We ran harmonic transition-state theory on optB88-vdW//rev-vdW-DF2 on RhF<sub>5</sub>_ad → RhF<sub>4</sub>_ad + F_ad on RhSi(011) (MnP-type, Si-terminated, axes b < a < c) (remark: the same calculation in rev-vdW-DF2 missed its lab check on barriers; the saddle is mainly another motion than the bond's breaking; further bonds break past the saddle) and found that its 200 °C forward rate constant, log10(k/s⁻¹) is 11.8, its 300 °C forward rate constant, log10(k/s⁻¹) is 11.9, its 400 °C forward rate constant, log10(k/s⁻¹) is 12.0 and its log10 of the reverse rate constant in s⁻¹ at 300 °C, per site at unit coverages is -8.1.

When an In atom (bonded to 5 O; to 6 O without the defect; 3.71 Å from the defect) at an O vacancy (charge +2; the missing O was bonded to 2 In and 2 Zn; nearest metals In at 2.0 Å, Zn at 2.4 Å, In at 2.7 Å, Zn at 2.8 Å and In at 3.4 Å) in amorphous 4:1:1 indium-gallium-zinc oxide is calculated with HSE06 on r2SCAN geometries (remark: such values missed their lab check, which had only other elements; a learned potential made the glass; includes a lasting rearrangement of the glass; the sign means little, as η is near 1), the quadrupole coupling constant C_Q of ¹¹⁵In is -108 MHz.

When the reaction Hf(NEtMe)4 → HfC12H32N4(H)* (in which the surface's O-H bond parts, with what it took from the surface in brackets; Hf(NEtMe)4 = tetrakis(ethylmethylamido)hafnium) at a full inhibitor layer of trimethoxy(propyl)silane (bound by Si(nPr)(OMe)3 + H* → SiC5H13O2* + CH4O; 2.5 per nm²) on amorphous HfO<sub>2</sub> film surface with an areal OH density of 6.7/nm² (1.19 nm² cell, gas at 10 Pa) is calculated with transition-state theory on ωB97M-V//r2SCAN+rVV10 (remark: not checked against measurements; an unconfirmed saddle; one patch of a glass that a learned potential made; with estimated vibrations), the Arrhenius activation energy E<sub>a</sub> with the adsorbed state as initial state, T = 250 °C is 1.84 eV, the log10 k<sub>fwd</sub> (k<sub>fwd</sub> in s⁻¹, adsorbed reactant) at 250 °C is -8.3 and the log10 of forward reaction events per site per second at 250 °C, disregarding the reverse reaction is -17.6.

When a C atom (in C4H10Al; bonded to 2 H, C and Al; C-C 1.53 Å, C-Al 1.98 Å) of reacted AlEt3 (split into C4H10Al (on Co) and C2H5 (on Co)) on pristine cobalt (0001) substrate (coverage 1.19 per nm²) is calculated with r2SCAN+rVV10 (remark: other products may be lower), the d_C-H is 1.10 Å and the vertical distance above the highest heavy atom of the adsorbate-free surface is 3.7 Å.

When the nitrogen interstitial (N<sub>i</sub>) in lead zirconate titanate 50/50 (R3m) (with the pure elements as reservoirs) is calculated with r2SCAN with HSE06 band edges (remark: a lower state may be missing; not checked against measurements), the defect formation energy at mid-gap is 3.52 eV and the equilibrium charge state for a mid-gap Fermi level is -1 e.

When the etch step (*O)3HfF + HF(g) → (*O)2HfF2···*OH (HF adding across the Hf-O back bond; Hf in place of the reacting Si atom) on α-cristobalite SiO2(101) with 4.9 single silanols per nm² (1.63 nm² cell) is calculated with transition-state theory on RPBE//r2SCAN+rVV10 (remark: r2SCAN+rVV10 missed its lab check on barriers; a lower path may exist), the base-10 logarithm of the reaction rate in s⁻¹ per unoccupied site, starting from the gaseous reactant at 1 Torr and 600 °C is 2.6, the base-10 logarithm of the first-order rate constant in s⁻¹ for reaction of the adsorbed reactant at 25 °C is 7.5, the base-10 logarithm of the first-order rate constant in s⁻¹ for reaction of the adsorbed reactant at 250 °C is 9.9 and the base-10 logarithm of the first-order rate constant in s⁻¹ for reaction of the adsorbed reactant at 600 °C is 11.2.

When the gas-phase reaction C6H5NH2 + Si(OCH3)(OSiH3)3 → Si(OH)(OSiH3)3 + C6H5NHCH3 (second reactant: a molecular model of a methoxy group; surface modeled: silica) is calculated with transition-state theory with Eckart tunneling on ωB97M-V//ωB97X-D3(BJ) (remark: not checked against measurements), the log10 P<sub>rxn</sub> (per collision, T = 100 °C, high-pressure limit) is -45.4, the log10 P<sub>rxn</sub> (per collision, T = 200 °C, high-pressure limit) is -37.4, the log10 P<sub>rxn</sub> (per collision, T = 300 °C, high-pressure limit) is -32.1 and the log10 P<sub>rxn</sub> (per collision, T = 400 °C, high-pressure limit) is -28.4.

When a 3-atom Bi cluster on bare θ-TaN(0001), ending in Ta (lowest form found, unreacted with the surface) is calculated with RPBE (remark: the same calculation in r2SCAN+rVV10 missed its lab check), the −E<sub>form</sub> per atom of the adsorbed cluster, relative to isolated adatoms (positive = stable) is -0.13 eV, the binding energy of one atom to the rest of the adsorbed cluster, relative to an isolated adatom (positive if bound) is 0.01 eV and the E<sub>bind</sub> per atom, free-atom reference (positive = stable) is 3.93 eV.

When an O atom (bonded to 3 In and 1 Ga at 1.91 to 2.65 Å) in low-density amorphous structure of InGaZnO<sub>4</sub> at 4.75 grams per cubic centimetre (defect-free, quenched sample 2) is calculated with DFT-r2SCAN (remark: such values missed their lab check; a learned potential made the glass), the nuclear quadrupole coupling constant C_Q of ¹⁷O is 4.31 MHz and the quadrupole asymmetry parameter η is 0.44.

When the aqueous cleavage of the Si-Si bond of Si(SiH3)(NH2)(OH)-SiH3 (a cluster model of silicon with nitrogen) by water (3 further explicit waters, in pure water, associative path) is calculated with r2SCAN-D4/SMD//B3LYP-D4 (remark: this method missed its lab check; the change with temperature is unreliable), the per-bond log10 TST rate (rate in s⁻¹) in water alone at T = 80 °C is 3.0 and the per-bond log10 TST rate (rate in s⁻¹) in water alone at T = 160 °C is 3.1.

When an O atom (neighbours Zn at 1.99 Å (which has 4 O), In at 2.05 Å (4 O), In at 2.12 Å (5 O), Zn at 2.12 Å (4 O); 3.0 Å from the defect) at an O vacancy (charge 0; the missing O was bonded to 1 In, 1 Ga and 1 Zn; nearest metals Ga at 1.6 Å, Zn at 1.6 Å, In at 2.0 Å, In at 3.5 Å and Ga at 3.6 Å) in amorphous 2:1:2 indium-gallium-zinc oxide is calculated with DFT-r2SCAN (remark: not checked against measurements; a learned potential made the glass; with the core hole its sign may differ), the O 1s binding energy shift in the initial-state approximation, relative to the O mean in the pristine film is -0.13 eV and the initial-state O 1s core-level binding energy shift relative to the same atom in the defect-free structure is 0.14 eV.

When the reaction Si2H6* → 2 SiH3* on Ni/Si-terminated NiSi(111) precovered with 2.6 Si per nm² (1.16 nm² cell) is calculated with rev-vdW-DF2 (remark: not checked against measurements), the ΔE<sub>r</sub> (each adsorbed species calculated separately) is -0.98 eV.

When the gas-phase reaction Pt(CH3)2(cod) → Pt(cyclo[CH2CH2CHCHCH2CHCHCH])(CH3) + CH4 (cod: 1,5-cyclooctadiene) is calculated with transition-state theory on CCSD(T)//PBE0-D3(BJ) with Lindemann falloff (remark: the same calculation in ωB97M-V missed its lab check on main-group rates; a bond opens before this saddle, over an unknown barrier), the common logarithm of an upper bound to k in s⁻¹ at 300 °C, N<sub>2</sub> bath gas at 100 Pa is -6.8.

When magnesium at the silicon position (Mg<sub>Si</sub>) in 3C-carborundum (in its lowest form at each charge) is calculated with DD-r2SCAN (remark: not checked against measurements), the relaxation volume for q = -2, E<sub>F</sub> at the VBM is 8.2 Å^3, the charge-state -2 relaxation volume, Fermi level pinned to the conduction band edge is 8.8 Å^3, the slope of defect formation energy vs. (001) biaxial tensile strain, charge state -2, Fermi level at VBM is -162 meV/% and the strain derivative of the defect formation energy under uniaxial tension along [110], charge state -2, Fermi level at the VBM is -86 meV/%.

When the reaction Ti-O + H2O → Ti-OH + H-O of one molecule with one Ti-O bond in amorphous TiSi<sub>2</sub>O<sub>6</sub> network (at one 1.8 Å bond picked as typical, with the attacked Ti bonded to 5 O, and the leaving O to 1 Si and 1 Ti at an angle of 123° to the bond) is calculated with rev-vdW-DF2 on r2SCAN+rVV10 geometries (remark: the same calculation in r2SCAN+rVV10 missed its lab check on reaction energies; a learned potential made the glass; other bonds change too; the search is unsure in glasses with a metal; the attacked bond doesn't fully break), the energy of reaction from the separated gas molecule and glass, negative when energetically favored is 0.02 eV.

We ran CCSD(T)//ωB97X-D3(BJ) on gaseous AlEt2 (name: diethylaluminium) (remark: not checked against measurements) and found that its ionization energy without geometry relaxation is 6.84 eV, its vertical EA is 0.79 eV, its electron affinity E(optimized neutral) − E(optimized anion) is 1.08 eV and its anion vertical detachment energy is 1.28 eV.

When gas-phase elimination of an atomic chlorine anion from AgCl(C<sub>2</sub>H<sub>4</sub>)⁻ to leave Ag(C<sub>2</sub>H<sub>4</sub>) is calculated with ωB97M-V//ωB97X-D3(BJ) (remark: not checked against measurements), the 0 K dissociation energy is 1.36 eV.

When AlH<sub>2</sub>(Me-amd) adsorbed on the Ni(111) surface (Me-amd: N,N'-dimethylacetamidinate) is calculated with rev-vdW-DF2 (remark: some starts fell apart, so it may be short-lived), the longest Al–H bond in the adsorbed species is 1.85 Å.

We ran B2GP-PLYP-D3(BJ)//ωB97X-D3(BJ) on the gas-phase dissociative electron attachment e⁻ + SiClI2 → SiI2 + Cl⁻ (remark: not checked against measurements) and found that its thermochemical onset at 0 K is -0.56 eV.

We ran ωB97M-V//r2SCAN+rVV10 on the reaction C2H5O* → C2H4 + OH* at a full inhibitor layer of ethanol (bound by EtOH + OH* → C2H5O* + H2O; 3.4 per nm²) on amorphous MoO<sub>3</sub> with an OH density of 4.1 nm⁻², as a model of native Mo oxide (1.46 nm² cell) (remark: r2SCAN+rVV10 missed its lab check on layers' densities and losses; one patch of a glass that a learned potential made) and found that its reaction energy with products at infinite separation is 0.96 eV.

When the gas-phase reaction SiMe → Si + Me is calculated with ωB97M-V//PBE0-D3(BJ), the bond dissociation enthalpy (BDE) at 298 K is 299.0 kJ/mol, the reaction Gibbs free energy at 298 K and 1 bar is 265 kJ/mol, the reaction Gibbs free energy at 500 K and 1 bar is 241 kJ/mol and the reaction Gibbs free energy at 700 K and 1 bar is 217 kJ/mol.

When a Ga atom (bonded to 4 O at 1.80 to 1.94 Å) in amorphous 1:3:6 indium-gallium-zinc oxide (defect-free, quenched sample 1) is calculated with LAK on r2SCAN geometries (remark: such values missed their lab check; a learned potential made the glass), the ⁷¹Ga C_Q is 26.7 MHz.

We ran DFT-r2SCAN on an O atom (bonded to 3 In at 2.03 to 2.15 Å) in amorphous In2O3 (defect-free, quenched sample 3) (remark: such values missed their lab check; a learned potential made the glass) and found that its nuclear quadrupole coupling constant C_Q of ¹⁷O is 3.63 MHz and its quadrupole asymmetry parameter η is 0.46.

We ran r2SCAN-D4//ωB97X-D3(BJ) on the gas-phase dissociative ionization e⁻ + MnI(CO)3 → Mn(CO)3⁺ + I + 2 e⁻ (remark: not checked against measurements; a ground state's spin is unsure) and found that its thermochemical onset at 0 K is 10.40 eV.

We ran HSE06-D3(BJ)//r2SCAN+rVV10 on the reaction Ru(PhEt)(Et-chd) → Ru(PhEt)* + Et-chd (Ru(PhEt)(Et-chd) = (1-ethyl-1,4-cyclohexadiene)(ethylbenzene)ruthenium) on amorphous Ta<sub>2</sub>O<sub>5</sub> film surface with an areal OH density of 4.7/nm² (1.27 nm² cell) (remark: not checked against measurements; one patch of a glass that a learned potential made; the slab has a lower form) and found that its reaction energy before product desorption, relative to the separated reactants is 0.18 eV, its reaction energy from the separated reactants to the separated products is 0.71 eV and its E<sub>des</sub> of the gaseous product is 0.53 eV.

We ran r2SCAN+rVV10 on the reaction P(SiH3)3(g) + Cl* → P(SiH3)2* + SiH3Cl(g) (exchange with a surface group; the two bonds swap partners) at a surface Ge atom on Cl-terminated Ge(110) (1.36 nm² cell) (remark: includes the strain of a crowded layer) and found that its zero-point energy correction to the activation energy from the adsorbed state is 0.06 eV, its ZPE(TS) − ZPE(separated reactants) is 0.06 eV, its ΔE<sub>ZPE</sub> of adsorption, prior to reaction is 0.01 eV and its ΔE<sub>ZPE</sub> of the overall reaction, from separated reactants to separated products is 0.04 eV.

We ran a mean-field microkinetic model on RPBE//rev-vdW-DF2 (worse than guessing on published processes) on thermal ALD of NiAl on Al/Ni-terminated NiAl(110) from Ni(acac)2, then Al(CH3CH(CH2)CH3)3 (doses: 10 Pa for 2 s then 100 Pa for 10 s, with 5 s purges, acac: acetylacetonate) (remark: this model missed its lab check; the model has no sink for the precursor's carbon, so any that stays limits growth; no growth of NiAl; that may be false, as this functional puts deposition too far uphill) and found that its net Al atom uptake per ALD cycle at 400 °C is 0.00 atoms/nm² and its net Ni atom uptake per ALD cycle at 400 °C is 0.00 atoms/nm².

When the reactant complex of the gas-phase oxidative addition Rh(Me-amd)(CO) + NH3 → RhH(Me-amd)(NH2)(CO) (singlet; Me-amd: N,N'-dimethylacetamidinate) is calculated with PBE0-D3(BJ)//ωB97X-D3(BJ) (remark: not checked against measurements), the enthalpy minus the summed enthalpies of the isolated reactants, all at 298 K is -136.4 kJ/mol.

When the gas-phase reaction ZrCp2Cl2 + H2O → ZrCp2Cl(OH) + HCl is calculated with transition-state theory on ωB97M-V//PBE0-D3(BJ) (remark: not checked against measurements; the saddle lies below the separated products; the barrier from the reactants' complex may be much higher), the log10 of the pseudo-first-order rate coefficient (s⁻¹) at 200 °C under 100 Pa of the co-reactant is -0.8, the log10 of the pseudo-first-order rate coefficient (s⁻¹) at 300 °C under 100 Pa of the co-reactant is -0.3 and the log10 of the pseudo-first-order rate coefficient (s⁻¹) at 400 °C under 100 Pa of the co-reactant is 0.0.

When the Σ19 [-111](532) symmetric tilt boundary in face-centred cubic Au is calculated with RPBE (remark: the same calculation in r2SCAN missed its lab check), the γ<sub>GB</sub> is 0.308 J/m2.

When tetrakis(dimethylamido)hafnium adsorbed on a full inhibitor layer of hexamethyldisilazane (bound by SiMe3(NHSiMe3) → Si2C6H18N* + ½ H2; 2.0 per nm²) on bare W(110) (1.48 nm² cell) is calculated with transition-state theory on optB88-vdW//r2SCAN+rVV10 (remark: not checked against measurements; with estimated vibrations), the log10 of the molecular desorption rate constant in s⁻¹ at 150 °C is 11.0 and the log10 of the molecular desorption rate constant in s⁻¹ at 250 °C is 12.6.

When the hydrogen interstitial (H<sub>i</sub>) in monoclinic zirconium(IV) oxide is calculated with r2SCAN with HSE06 band edges (remark: a lower state may be missing; the host's gap may be too narrow), the trap level E<sub>t</sub> − E<sub>v</sub> (+/−) is 3.91 eV and the trap depth E<sub>c</sub> − E<sub>t</sub> (+/−) is 1.30 eV.